Simulation summary

With WC, we obtain for Cd2Y (space group P6/mmm) a density of states within about 0.2 eV of the Fermi energy of 0.723 states/eV per atom and a mean Fermi speed of 5.332 10⁵ m/s.

With GGA-PBEsol, we obtain for Ba2O6SnZr (space group Fm-3m) a lattice parameter a of 8.319 Å, a mass density of 6.698 g/cm^3, a mean nearest-neighbour (NN) spacing of 2.249 Å and an average distance between Ba and its 12 nearest neighbours of 2.941 Å.